First-principles data

DFT (PBEsol) predicts that an ordered TaW$_{1.5}$Mo$_{0.5}$(010) slab (Cmm2) (6.8 Å slab) has a nearest-neighbor distance averaged over all atoms of 2.703 Å, a slab thickness between the outermost nuclei of 4.627 Å and a minimum interatomic distance of 2.668 Å.